DFT results

When Bi substituting for Se (next to 3 Cu and 1 Ge) in orthorhombic Cu₂GeSe₃ (1-in-15 replacement) is calculated with vdW-DF2 (remark: doubtful: it includes the strain energy of another functional's geometry), the energy of substitution is 1.22 eV. We ran rVV10 on InAlS₃ (space group C2/m, monoclinic) and found that its lowest zone-center optical phonon frequency (negative if imaginary) is 47.30 cm-1. When the W₄Rh₅Zn (101) surface (space group P4/mmm, tetragonal) (8.2-Å-thick slab) is calculated with HSE06, the mean density of states in a window of roughly ±0.2 eV centred on EF is 0.547 states/eV per atom. When Cd substituting for Ga in B2 CoGa (space group Pm-3m) (1 in 16) is calculated with LDA, the mean density of states in a window of roughly ±0.4 eV centred on EF is 0.598 states/eV per atom. We ran PBEsol on the (110) surface of Ti2Mo2Rh (space group I4/mmm) (6.6 Å film) and found that its surface energy σ is 2.71 J m-2. We ran r2SCAN on the ZnIn₂GeN₄ (100) surface (space group I4̄2m, tetragonal) (11.9-Å-thick slab) and found that its ⟨dNN⟩ is 1.940 Å, its slab thickness d between the centres of the outermost atoms is 11.49 Å and its minimum nearest-neighbour distance is 1.827 Å. We ran r2SCAN+SOC on Ba4CaZn (space group P4/mmm) and found that its mean density of states in a window of roughly ±0.4 eV centred on EF is 1.318 states/eV per atom. When the NiSi₂ (311) surface (space group Fm3̄m, cubic) (14.6-Å-thick slab) is calculated with r2SCAN, the ⟨dNN⟩ is 2.290 Å, the slab thickness d between the centres of the outermost atoms is 13.61 Å and the minimum nearest-neighbour distance is 2.234 Å. We ran r2SCAN on ordered Al₀.₅Ga₀.₅N (space group Cm, monoclinic) and found that its cell volume per atom is 10.9 Å3/atom. When TlCdF₂Br (space group P4mm, tetragonal) is calculated with r2SCAN+rVV10 (remark: doubtful), the conduction-band effective mass is 0.75 m_e. We ran HSE06 on Cl substituting for O (site 3 of 4) in Cu₃Nb₂O₈ (space group P1̄, triclinic) (with 12.5% chlorine) (remark: not the ground state) and found that its calculated highest occupied to lowest unoccupied eigenvalue gap is 0.895 eV, its net spin magnetic moment per cell is 2 Bohr magnetons and its highest spin magnetic moment among all atomic sites is 0.764 Bohr magnetons. We ran HSE06 on SrTl (space group Pm3̄m, cubic) and found that its calculated bandgap is 0.00 eV. When Zn substituting for Ni (site 1 of 2) in Hf₃Co₂Ni₄Si₆ (space group C2/m, monoclinic) (1-in-12 replacement) is calculated with PBEsol, the energy of substitution is 1.43 eV. We ran r2SCAN on the (100) surface of ZrAuAl2 (space group Cmcm) (10.2 Å film) and found that its mean density of states in a window of roughly ±0.2 eV centred on EF is 0.568 states/eV per atom. We ran HSE06 on the Li₂NbO₃ (010) surface (space group C2/m, monoclinic) (8.8-Å-thick slab) and found that its ⟨dNN⟩ is 1.934 Å, its slab thickness d between the centres of the outermost atoms is 7.529 Å and its minimum nearest-neighbour distance is 1.871 Å. When LaFeSi2 (space group P21/m) is calculated with PBEsol, the calculated bandgap is 0.00 eV. When a neutral V-on-W antisite in V2W (space group Fd-3m) (24-atom cell) is calculated with HSE06, the mean density of states in a window of roughly ±0.4 eV centred on EF is 0.366 states/eV per atom. We ran HSE06 on I substituting for S (next to 1 Ag, 2 Y and 1 Zr) in YAgZrS₄ (space group Imma, orthorhombic) (1-in-16 replacement) and found that its calculated largest gap near EF is 1.468 eV and its calculated highest occupied to lowest unoccupied eigenvalue gap is 0.000 eV. When CaYPt2 (space group Fm-3m) is calculated with r2SCAN, the cell parameter a is 6.930 Å. When Al substituting for Ti in TiSiO4 (space group F-43m) (1 in 4) is calculated with r2SCAN, the cell parameter a is 7.848 Å, the average distance from the impurity site to the 4 nearest atoms is 1.733 Å and the change in average atomic volume is -1.873 %. When Al substituting for In in Y4Zn3In (space group R-3m) (1 in 4) is calculated with r2SCAN+SOC, the mean density of states in a window of roughly ±0.4 eV centred on EF is 0.692 states/eV per atom. We ran MACE-MPA-0 (machine-learned potential) on TaNb₂Ge₆ (space group C222, orthorhombic) (remark: without LO-TO splitting) and found that its highest Γ-point phonon frequency is 249 cm-1. When Cd substituting for Si in SiN2 (space group Pa-3) (1 in 16) is calculated with r2SCAN, the net spin magnetic moment per cell is 2 Bohr magnetons and the highest spin magnetic moment among all atomic sites is 0.245 Bohr magnetons. We ran HSE06 on vanadium substituting for W (site 2 of 2) in TaW₃Mo₄ (space group Pmmm, orthorhombic) (1-in-12 replacement) and found that its energy of substitution is -0.26 eV. We ran PBEsol on the (11-20) surface of Mg4RhPd2Au (space group R-3m) (11.1 Å film) and found that its mean density of states in a window of roughly ±0.2 eV centred on EF is 0.372 states/eV per atom. We ran HSE12s on a neutral Cu interstitial in Ba2CuAuO4 (space group P4/mmm) (32-atom cell) (remark: doubtful) and found that its net spin magnetic moment per cell is 3.011 Bohr magnetons. When a 2D sheet of Te₂Se (space group P6₃mc, hexagonal) (1 ML) is calculated with HSE06+BSE, the binding energy E_bind of the lowest momentum-direct exciton is 0.251 eV and the lowest bright exciton energy is 1.309 eV. When Pb substituting for Ga in Cu2Ga2SeTe3 (space group C2) (1 in 8) is calculated with SevenNet-0 (machine-learned potential), the energy of substitution is 0.73 eV. When a neutral Si-on-C antisite (next to 3 Ta and 3 Ti) in TaTi2C2Si (space group P-3m1) (48-atom cell) is calculated with PBEsol, the mean density of states in a window of roughly ±0.4 eV centred on EF is 0.273 states/eV per atom. When Cl substituting for N in Zr₂InN (space group P6₃/mmc, hexagonal) (1-in-8 replacement) is calculated with HSE06, the mean density of states in a window of roughly ±0.4 eV centred on EF is 0.349 states/eV per atom. We ran HSE06 on Li₇TaO₆ (space group R3, rhombohedral) and found that its calculated largest gap near EF is 6.046 eV and its calculated highest occupied to lowest unoccupied eigenvalue gap is 6.046 eV. We ran PBEsol on ordered Ba₀.₅Sr₀.₅Te (space group R3m, rhombohedral) and found that its conduction-band effective mass is 0.47 m_e.